Computed values

transition-state theory on optB88-vdW//r2SCAN+rVV10 gives the reaction O-[C4H12NSi]* + HfCp(OMe)3 → O-Hf(C5H5)(OMe)2* + [C4H12NSi]OMe (HfCp(OMe)3 = (cyclopentadienyl)trimethoxohafnium) at a full inhibitor layer of bis(dimethylamino)dimethylsilane (bound by SiMe2(NMe2)2 + H* → SiC4H12N* + C2H7N; 2.1 per nm²), less one molecule per cell, on non-crystalline SiO2 with 4.1 surface OH groups per square nanometer (10 Pa gas pressure, 1.45 nm² cell) (remark: not checked against measurements; from a constrained structure, not a true saddle; one patch of a glass that a learned potential made; the reference layer relaxed to a lower form; the slab has a lower form; with estimated vibrations) a log10(net TOF / s⁻¹) at 150 °C, without competing reactions of -11.5, a log10(net TOF / s⁻¹) at 250 °C, without competing reactions of -10.3 and a log10(net TOF / s⁻¹) at 350 °C, without competing reactions of -9.5. transition-state theory on r2SCAN+rVV10 gives the reaction N-H* + hexyne → N-(hexyne·H)* (hexyne = 3-hexyne) on NH2/NH-terminated amorphous Si3N4 (4.3 NH2/nm², 4.3 NH/nm²) (10 Pa gas pressure, 1.16 nm² cell) (remark: this method missed its lab check on sticking probabilities; its edge-sharing tetrahedra may be unusually reactive; one patch of a glass that a learned potential made; the slab has a lower form) a log10(net TOF / s⁻¹) at 150 °C, without competing reactions of -16.0, a log10(net TOF / s⁻¹) at 250 °C, without competing reactions of -13.3, a log10(net TOF / s⁻¹) at 350 °C, without competing reactions of -11.4 and a log10(net TOF / s⁻¹) at 450 °C, without competing reactions of -10.0.